Relaxed structures from a DFT study of Rh on Pt's site at the 1/2⟨110⟩ 60° dislocation in Pt (Fm-3m)

They can include metastable forms and reference structures, such as a clean host or a free molecule. Learned potentials proposed many of the starting structures, and made any amorphous part.

The defect in the dipole's cell (Pt629Rh), relaxed in PBEsol with the first 417 atoms held:
630
Lattice="42.2779 0 -0.6929 1.1936 27.1104 0.6847 0 0 8.3149" pbc="T T T"
Pt 19.886 1.14 -0.294
Pt 40.86 10.074 -0.264
Pt 42.398 12.442 -0.335
Pt 14.929 1.365 -0.198
Pt 28.166 5.28 -0.194
Pt 23.306 5.441 -0.23
Pt 25.012 7.633 -0.173
Pt 39.349 7.726 -0.17
Pt 36.134 9.88 -0.16
Pt 41.211 3.319 -0.053
Pt 37.839 5.403 -0.083
Pt 29.799 7.508 -0.136
Pt 34.577 7.553 -0.115
Pt 31.403 9.778 -0.118
Pt 26.667 9.852 -0.117
Pt 23.578 12.271 -0.046
Pt 20.491 14.74 0.061
Pt 22.11 16.962 0.119
Pt 6.497 8.136 0.16
Pt 19.104 19.406 0.208
Pt 20.867 21.591 0.25
Pt 3.283 10.302 0.276
Pt 22.611 23.738 0.27
Pt 1.832 7.935 0.397
Pt 19.376 26.111 0.375
Pt 3.902 3.552 0.641
Pt 0.425 5.613 0.55
Pt 2.385 1.282 0.67
Pt 5.384 5.79 0.67
Pt 7.409 1.505 0.841
Pt 22.359 1.022 1.047
Pt 17.409 1.259 1.143
Pt 24.053 3.176 1.091
Pt 12.444 1.446 1.191
Pt 19.124 3.394 1.151
Pt 9.064 3.68 1.159
Pt 30.59 5.237 1.244
Pt 25.738 5.352 1.16
Pt 20.866 5.542 1.173
Pt 15.929 5.752 1.247
Pt 27.405 7.556 1.227
Pt 22.625 7.728 1.214
Pt 41.734 7.829 1.162
Pt 38.498 9.97 1.181
Pt 14.135 3.605 1.255
Pt 35.419 5.313 1.308
Pt 40.266 5.507 1.277
Pt 10.762 5.854 1.346
Pt 32.19 7.507 1.269
Pt 36.963 7.631 1.253
Pt 17.899 7.949 1.26
Pt 13.284 8.148 1.343
Pt 29.034 9.793 1.27
Pt 33.769 9.811 1.255
Pt 24.306 9.941 1.27
Pt 19.616 10.17 1.302
Pt 25.925 12.167 1.324
Pt 42.171 1.156 1.377
Pt 8.763 8.133 1.436
Pt 14.958 10.408 1.369
Pt 21.236 12.392 1.36
Pt 16.558 12.638 1.411
Pt 22.828 14.614 1.423
Pt 2.049 26.11 1.411
Pt 7.009 26.345 1.436
Pt 10.299 10.499 1.458
Pt 11.866 12.784 1.473
Pt 18.149 14.861 1.467
Pt 13.451 15.044 1.499
Pt 8.742 15.061 1.545
Pt 19.773 17.083 1.526
Pt 15.062 17.283 1.539
Pt 10.327 17.362 1.539
Pt 7.154 19.589 1.536
Pt 3.893 21.74 1.505
Pt 8.726 21.892 1.52
Pt 5.439 24.047 1.453
Pt 5.625 10.413 1.583
Pt 7.17 12.741 1.56
Pt 4.032 14.919 1.631
Pt 5.595 17.263 1.58
Pt 21.477 19.298 1.577
Pt 2.381 19.417 1.591
Pt 16.719 19.502 1.596
Pt 11.931 19.631 1.558
Pt 13.566 21.857 1.617
Pt 10.327 24.161 1.561
Pt 4.186 8.041 1.68
Pt 0.937 10.184 1.742
Pt 2.468 12.557 1.679
Pt 18.426 21.693 1.653
Pt 20.14 23.853 1.695
Pt 15.229 24.049 1.711
Pt 21.849 25.993 1.715
Pt 11.971 26.372 1.709
Pt 16.908 26.219 1.792
Pt 2.878 5.714 1.933
Pt 1.406 3.435 2.005
Pt 4.893 1.414 2.082
Pt 6.46 3.672 2.175
Pt 42.398 12.442 2.437
Pt 19.886 1.14 2.478
Pt 9.943 1.492 2.474
Pt 21.594 3.28 2.498
Pt 23.306 5.441 2.541
Pt 40.859 10.074 2.507
Pt 14.929 1.365 2.573
Pt 16.637 3.508 2.587
Pt 28.166 5.28 2.577
Pt 18.411 5.65 2.59
Pt 8.079 5.824 2.644
Pt 29.799 7.508 2.636
Pt 25.012 7.633 2.599
Pt 39.349 7.726 2.602
Pt 20.252 7.835 2.617
Pt 36.134 9.88 2.612
Pt 41.211 3.319 2.719
Pt 11.615 3.668 2.662
Pt 37.839 5.403 2.688
Pt 13.394 5.828 2.683
Pt 34.577 7.553 2.657
Pt 15.576 8.061 2.684
Pt 31.403 9.778 2.654
Pt 26.667 9.852 2.654
Pt 21.955 10.049 2.667
Pt 17.285 10.295 2.717
Pt 23.578 12.271 2.726
Pt 11.017 8.177 2.773
Pt 12.629 10.482 2.798
Pt 18.898 12.518 2.77
Pt 14.214 12.732 2.826
Pt 20.491 14.74 2.833
Pt 2.986 23.939 2.84
Pt 4.534 26.236 2.789
Pt 6.497 8.136 2.932
Pt 7.97 10.47 2.898
Pt 9.519 12.784 2.899
Pt 15.803 14.967 2.87
Pt 11.096 15.078 2.904
Pt 22.11 16.962 2.891
Pt 17.423 17.193 2.923
Pt 7.96 17.331 2.938
Pt 12.695 17.344 2.923
Pt 4.767 19.512 2.939
Pt 9.541 19.634 2.925
Pt 6.312 21.83 2.886
Pt 11.142 21.902 2.95
Pt 7.883 24.131 2.87
Pt 9.486 26.403 2.935
Pt 3.283 10.302 3.048
Pt 4.817 12.664 3.001
Pt 6.387 15.004 2.968
Pt 3.231 17.173 3.01
Pt 19.104 19.406 2.98
Pt 14.325 19.58 2.967
Pt 20.867 21.591 3.021
Pt 15.994 21.783 3.035
Pt 22.611 23.738 3.042
Pt 12.779 24.121 3.044
Pt 1.679 14.814 3.077
Pt 17.681 23.958 3.103
Pt 19.376 26.111 3.147
Pt 1.832 7.935 3.169
Pt 14.443 26.308 3.173
Pt 0.425 5.613 3.322
Pt 2.385 1.282 3.441
Pt 3.902 3.552 3.412
Pt 5.385 5.79 3.442
Pt 7.409 1.505 3.613
Pt 22.359 1.022 3.818
Pt 17.409 1.259 3.915
Pt 24.053 3.176 3.863
Pt 19.124 3.394 3.923
Pt 9.064 3.68 3.931
Pt 25.738 5.352 3.931
Pt 20.866 5.543 3.944
Pt 41.734 7.829 3.933
Pt 12.444 1.446 3.963
Pt 14.135 3.605 4.027
Pt 30.59 5.237 4.016
Pt 40.266 5.507 4.048
Pt 15.929 5.752 4.018
Pt 32.19 7.507 4.04
Pt 27.405 7.556 3.998
Pt 36.963 7.631 4.025
Pt 22.625 7.728 3.986
Pt 17.9 7.949 4.032
Pt 29.034 9.793 4.042
Pt 33.769 9.811 4.026
Pt 24.306 9.941 4.042
Pt 38.498 9.97 3.953
Pt 42.171 1.156 4.149
Pt 35.419 5.313 4.079
Pt 10.763 5.854 4.118
Pt 13.284 8.148 4.114
Pt 19.616 10.17 4.074
Pt 14.958 10.408 4.14
Pt 25.925 12.167 4.095
Pt 21.236 12.392 4.132
Pt 8.763 8.133 4.208
Pt 10.299 10.499 4.23
Pt 16.558 12.638 4.183
Pt 11.866 12.784 4.245
Pt 22.828 14.614 4.195
Pt 18.149 14.861 4.239
Pt 5.439 24.047 4.225
Pt 2.049 26.11 4.182
Pt 7.009 26.345 4.208
Pt 7.17 12.741 4.331
Pt 13.451 15.044 4.271
Pt 8.742 15.061 4.316
Pt 19.773 17.083 4.298
Pt 15.062 17.283 4.311
Pt 10.327 17.362 4.311
Pt 21.477 19.298 4.349
Pt 7.153 19.589 4.308
Pt 11.931 19.631 4.33
Pt 3.893 21.74 4.277
Pt 8.726 21.892 4.292
Pt 10.327 24.161 4.332
Pt 5.625 10.413 4.355
Pt 2.468 12.557 4.45
Pt 4.032 14.919 4.403
Pt 5.595 17.263 4.352
Pt 2.381 19.417 4.362
Pt 16.719 19.502 4.367
Pt 18.426 21.693 4.425
Pt 13.566 21.857 4.389
Pt 4.186 8.041 4.452
Pt 0.937 10.184 4.514
Pt 20.14 23.853 4.467
Pt 15.229 24.049 4.482
Pt 21.849 25.992 4.487
Pt 11.971 26.372 4.48
Pt 16.908 26.219 4.564
Pt 2.878 5.714 4.705
Pt 1.406 3.435 4.777
Pt 4.894 1.414 4.854
Pt 6.46 3.672 4.947
Pt 19.886 1.14 5.25
Pt 9.943 1.492 5.246
Pt 42.398 12.442 5.208
Pt 14.929 1.365 5.345
Pt 21.594 3.28 5.27
Pt 28.166 5.28 5.349
Pt 23.306 5.441 5.313
Pt 40.859 10.074 5.279
Pt 16.638 3.508 5.359
Pt 11.615 3.668 5.433
Pt 18.412 5.65 5.362
Pt 8.079 5.824 5.416
Pt 29.799 7.508 5.408
Pt 25.012 7.633 5.37
Pt 34.577 7.553 5.428
Pt 39.349 7.726 5.373
Pt 20.252 7.835 5.389
Pt 31.403 9.778 5.425
Pt 26.667 9.852 5.426
Pt 36.134 9.88 5.384
Pt 21.955 10.049 5.439
Pt 41.211 3.319 5.491
Pt 37.839 5.403 5.46
Pt 13.394 5.828 5.455
Pt 15.576 8.061 5.456
Pt 11.017 8.177 5.545
Pt 17.285 10.295 5.489
Pt 23.578 12.271 5.498
Pt 18.898 12.518 5.542
Pt 12.629 10.482 5.569
Pt 14.214 12.732 5.597
Pt 20.491 14.74 5.604
Pt 15.803 14.967 5.641
Pt 2.986 23.939 5.612
Pt 7.883 24.131 5.642
Pt 4.534 26.236 5.56
Pt 6.497 8.136 5.703
Pt 7.97 10.47 5.67
Pt 9.519 12.784 5.67
Pt 6.387 15.004 5.739
Pt 11.096 15.078 5.675
Pt 22.11 16.962 5.663
Pt 17.423 17.193 5.695
Pt 7.96 17.331 5.71
Pt 12.695 17.344 5.695
Pt 4.767 19.512 5.711
Pt 9.541 19.634 5.697
Pt 14.325 19.58 5.739
Pt 6.312 21.83 5.658
Pt 11.142 21.902 5.722
Pt 9.486 26.403 5.706
Pt 3.283 10.302 5.819
Pt 4.817 12.664 5.772
Pt 1.679 14.814 5.848
Pt 3.231 17.173 5.782
Pt 19.104 19.406 5.751
Pt 20.867 21.591 5.793
Pt 15.994 21.783 5.807
Pt 22.61 23.738 5.813
Pt 12.779 24.121 5.815
Pt 1.832 7.935 5.94
Pt 17.68 23.958 5.875
Pt 19.376 26.111 5.919
Pt 14.443 26.308 5.944
Pt 0.425 5.613 6.093
Pt 2.385 1.282 6.213
Pt 3.902 3.552 6.184
Pt 5.385 5.79 6.213
Pt 7.409 1.505 6.384
Pt 22.359 1.022 6.59
Pt 24.053 3.176 6.634
Pt 17.409 1.259 6.687
Pt 12.444 1.446 6.735
Pt 19.124 3.394 6.695
Pt 9.064 3.68 6.702
Pt 25.738 5.352 6.703
Pt 20.866 5.543 6.716
Pt 41.734 7.829 6.705
Pt 38.498 9.97 6.725
Pt 14.135 3.605 6.798
Pt 30.59 5.237 6.788
Pt 40.266 5.507 6.82
Pt 15.929 5.752 6.79
Pt 32.19 7.507 6.812
Pt 27.405 7.556 6.77
Pt 36.963 7.631 6.797
Pt 22.625 7.728 6.758
Pt 17.9 7.949 6.803
Pt 29.034 9.793 6.814
Pt 33.769 9.811 6.798
Pt 24.306 9.941 6.814
Pt 19.616 10.17 6.846
Pt 42.171 1.156 6.921
Pt 35.419 5.313 6.851
Pt 10.762 5.854 6.889
Pt 13.284 8.148 6.886
Pt 14.958 10.408 6.912
Pt 25.925 12.167 6.867
Pt 21.236 12.392 6.904
Pt 8.763 8.133 6.98
Pt 10.299 10.499 7.002
Pt 16.558 12.638 6.954
Pt 11.866 12.784 7.017
Pt 22.828 14.614 6.966
Pt 18.149 14.861 7.011
Pt 13.451 15.044 7.042
Pt 3.893 21.74 7.048
Pt 5.439 24.047 6.996
Pt 2.049 26.11 6.954
Pt 7.009 26.345 6.979
Pt 5.625 10.413 7.126
Pt 7.17 12.741 7.103
Pt 8.742 15.061 7.088
Pt 19.773 17.083 7.07
Pt 5.595 17.263 7.123
Pt 15.062 17.283 7.083
Pt 10.327 17.362 7.083
Pt 21.477 19.298 7.12
Pt 2.381 19.417 7.134
Pt 16.719 19.502 7.139
Pt 7.153 19.589 7.08
Pt 11.931 19.631 7.101
Pt 8.726 21.892 7.063
Pt 10.327 24.161 7.104
Pt 4.186 8.041 7.224
Pt 2.468 12.557 7.222
Pt 4.032 14.919 7.174
Pt 18.426 21.693 7.196
Pt 13.566 21.857 7.16
Pt 20.14 23.853 7.239
Pt 0.937 10.184 7.286
Pt 15.229 24.049 7.254
Pt 21.849 25.992 7.259
Pt 16.908 26.219 7.336
Pt 11.971 26.372 7.252
Pt 1.406 3.435 7.549
Pt 2.878 5.714 7.477
Pt 4.893 1.414 7.625
Pt 6.46 3.672 7.718
Pt 9.943 1.492 8.018
Pt 21.594 3.28 8.042
Pt 16.637 3.508 8.131
Pt 18.411 5.65 8.134
Pt 11.615 3.668 8.205
Pt 8.079 5.824 8.187
Pt 13.393 5.828 8.227
Pt 20.252 7.835 8.16
Pt 15.576 8.061 8.227
Pt 21.955 10.049 8.211
Pt 11.017 8.177 8.317
Pt 17.285 10.295 8.261
Pt 12.629 10.482 8.341
Pt 18.898 12.518 8.314
Pt 4.533 26.236 8.332
Pt 7.97 10.47 8.442
Pt 14.214 12.732 8.369
Pt 9.519 12.784 8.442
Pt 15.803 14.967 8.413
Pt 11.096 15.078 8.447
Pt 6.312 21.83 8.429
Pt 2.986 23.939 8.384
Pt 7.883 24.131 8.414
Pt 4.817 12.664 8.544
Pt 6.387 15.004 8.511
Pt 17.423 17.193 8.467
Pt 7.96 17.331 8.482
Pt 12.695 17.344 8.467
Pt 4.767 19.512 8.483
Pt 9.541 19.634 8.468
Pt 14.325 19.58 8.511
Pt 11.142 21.902 8.493
Pt 9.485 26.403 8.478
Pt 1.679 14.814 8.62
Pt 3.231 17.173 8.554
Pt 15.994 21.783 8.578
Pt 17.68 23.958 8.647
Pt 12.779 24.121 8.587
Pt 14.443 26.308 8.716
Pt 24.828 0.913 -0.367
Pt 29.762 0.764 -0.287
Pt 26.504 3.084 -0.286
Pt 39.259 14.586 -0.258
Pt 37.696 12.225 -0.211
Pt 31.403 2.981 -0.145
Pt 33.005 5.251 -0.099
Pt 28.278 12.093 -0.078
Pt 32.986 12.083 -0.124
Pt 29.863 14.355 -0.052
Pt 34.557 14.407 -0.138
Pt 34.724 0.801 -0.027
Pt 39.684 1.03 0.011
Pt 36.294 3.097 -0.034
Pt 25.169 14.496 0.01
Pt 31.429 16.648 -0.035
Pt 32.961 19.035 -0.016
Pt 26.768 16.726 0.054
Pt 28.438 18.988 0.083
Pt 31.029 21.284 0.086
Pt 23.827 19.184 0.163
Pt 25.812 21.383 0.177
Pt 27.606 23.526 0.171
Pt 29.295 25.684 0.238
Pt 32.686 23.455 0.257
Pt 24.327 25.874 0.279
Pt 34.319 25.648 0.555
Pt 36.305 21.358 0.678
Pt 39.342 25.858 0.745
Pt 37.815 23.589 0.757
Pt 42.796 23.823 0.78
Pt 41.299 21.53 0.865
Pt 27.293 0.822 1.026
Pt 39.894 19.209 1.021
Pt 28.952 3.017 1.15
Pt 40.049 12.33 1.115
Pt 41.607 14.702 1.063
Pt 38.444 16.839 1.147
Pt 32.244 0.744 1.244
Pt 35.34 12.14 1.224
Pt 36.909 14.48 1.192
Pt 33.848 3.013 1.316
Pt 30.633 12.062 1.289
Pt 32.21 14.362 1.293
Pt 33.755 16.681 1.295
Pt 35.23 19.009 1.267
Pt 37.201 0.908 1.399
Pt 38.748 3.203 1.353
Pt 27.514 14.403 1.367
Pt 29.097 16.654 1.396
Pt 30.704 18.962 1.425
Pt 24.44 16.838 1.476
Pt 26.149 19.073 1.512
Pt 28.352 21.307 1.514
Pt 33.644 21.314 1.546
Pt 30.128 23.464 1.541
Pt 23.322 21.484 1.603
Pt 25.1 23.624 1.607
Pt 26.808 25.765 1.625
Pt 0.868 17.071 1.684
Pt 31.793 25.644 1.719
Pt 35.261 23.482 1.975
Pt 36.837 25.733 2.091
Pt 41.838 25.985 2.122
Pt 38.838 21.429 2.238
Pt 40.32 23.705 2.181
Pt 42.271 19.316 2.336
Pt 24.828 0.913 2.404
Pt 29.76 0.766 2.485
Pt 26.504 3.084 2.486
Pt 39.259 14.586 2.514
Pt 40.791 16.96 2.451
Pt 37.543 19.098 2.513
Pt 31.403 2.982 2.627
Pt 32.986 12.083 2.647
Pt 37.696 12.224 2.561
Pt 34.557 14.404 2.633
Pt 36.1 16.732 2.612
Pt 34.724 0.802 2.744
Pt 36.295 3.097 2.738
Pt 33.005 5.25 2.672
Pt 28.278 12.093 2.694
Pt 29.863 14.354 2.719
Pt 31.428 16.643 2.736
Pt 39.686 1.032 2.782
Pt 25.169 14.496 2.782
Pt 26.768 16.726 2.825
Pt 32.96 19.011 2.764
Pt 28.439 18.987 2.855
Pt 23.827 19.185 2.935
Pt 30.985 21.282 2.86
Pt 25.808 21.382 2.949
Pt 1.464 21.637 2.914
Pt 27.607 23.524 2.945
Pt 32.678 23.46 3.039
Pt 29.297 25.682 3.012
Pt 24.327 25.873 3.051
Pt 34.323 25.648 3.326
Pt 36.33 21.359 3.457
Pt 37.828 23.594 3.529
Pt 39.349 25.861 3.517
Pt 41.302 21.53 3.636
Pt 42.798 23.823 3.552
Pt 27.293 0.823 3.798
Pt 41.607 14.702 3.834
Pt 39.894 19.21 3.794
Pt 28.952 3.016 3.922
Pt 40.048 12.33 3.887
Pt 38.444 16.841 3.919
Pt 32.246 0.745 4.015
Pt 35.34 12.14 3.997
Pt 36.909 14.48 3.964
Pt 35.231 19.013 4.037
Pt 33.849 3.014 4.088
Pt 38.749 3.204 4.124
Pt 30.633 12.062 4.061
Pt 27.514 14.403 4.139
Pt 32.21 14.36 4.066
Pt 33.757 16.678 4.069
Pt 37.204 0.91 4.171
Pt 29.097 16.654 4.168
Pt 24.44 16.838 4.248
Pt 30.703 18.963 4.199
Pt 26.149 19.073 4.283
Pt 28.37 21.308 4.289
Pt 33.684 21.324 4.346
Pt 30.136 23.462 4.321
Pt 23.325 21.484 4.376
Pt 25.101 23.624 4.379
Pt 26.809 25.765 4.396
Pt 0.869 17.071 4.456
Pt 31.798 25.644 4.493
Pt 35.281 23.493 4.744
Pt 36.845 25.738 4.863
Pt 41.839 25.985 4.895
Pt 38.839 21.43 5.013
Pt 40.321 23.705 4.953
Pt 42.272 19.316 5.107
Pt 24.827 0.913 5.176
Pt 40.791 16.96 5.222
Pt 29.763 0.764 5.255
Pt 26.504 3.085 5.257
Pt 37.696 12.225 5.333
Pt 39.259 14.587 5.286
Pt 37.54 19.104 5.287
Pt 31.404 2.982 5.398
Pt 33.005 5.251 5.444
Pt 32.986 12.083 5.42
Pt 34.557 14.407 5.405
Pt 36.101 16.736 5.384
Pt 34.727 0.805 5.516
Pt 36.296 3.098 5.509
Pt 28.278 12.093 5.466
Pt 29.863 14.355 5.491
Pt 31.429 16.646 5.508
Pt 32.96 19.022 5.538
Pt 39.685 1.031 5.554
Pt 25.169 14.496 5.554
Pt 26.767 16.726 5.597
Pt 28.437 18.987 5.626
Pt 31.07 21.286 5.634
Pt 23.828 19.185 5.706
Pt 25.819 21.383 5.72
Pt 1.464 21.636 5.687
Pt 27.61 23.526 5.716
Pt 32.705 23.458 5.818
Pt 29.298 25.683 5.782
Pt 24.327 25.873 5.822
Pt 34.327 25.654 6.098
Pt 36.303 21.364 6.229
Pt 37.82 23.59 6.303
Pt 42.797 23.822 6.324
Pt 39.345 25.859 6.29
Pt 41.299 21.53 6.409
Pt 27.293 0.823 6.569
Pt 41.607 14.702 6.606
Pt 39.894 19.21 6.565
Pt 28.953 3.016 6.693
Pt 40.049 12.33 6.659
Pt 36.909 14.482 6.735
Pt 38.445 16.841 6.69
Pt 32.246 0.746 6.788
Pt 30.633 12.062 6.832
Pt 35.34 12.141 6.768
Pt 32.21 14.362 6.837
Pt 33.757 16.684 6.841
Pt 35.226 19.024 6.812
Pt 37.202 0.909 6.943
Pt 33.849 3.014 6.86
Pt 38.749 3.204 6.896
Pt 27.514 14.403 6.911
Pt 29.098 16.655 6.94
Pt 24.44 16.838 7.019
Pt 30.699 18.966 6.968
Pt 26.149 19.074 7.055
Pt 28.372 21.308 7.057
Rh 33.664 21.318 7.1
Pt 23.326 21.484 7.146
Pt 30.135 23.462 7.085
Pt 25.101 23.624 7.15
Pt 0.869 17.071 7.227
Pt 26.808 25.766 7.167
Pt 31.795 25.646 7.263
Pt 35.25 23.475 7.516
Pt 36.834 25.732 7.635
Pt 40.318 23.704 7.725
Pt 41.837 25.984 7.666
Pt 38.833 21.428 7.783
Pt 42.272 19.316 7.879
Pt 40.791 16.96 7.993
Pt 37.54 19.099 8.057
Pt 36.101 16.735 8.154
Pt 1.463 21.637 8.458
